{"formula": "monoclinic Hf2 O8 Ti1 Zr1", "sg": "P2/m", "xc": "PBEsol", "shortest Hf–neighbor distance in the first coordination shell [angstrom]": 2.059, "maximum distance from Hf to its first-shell neighbors [angstrom]": 2.081}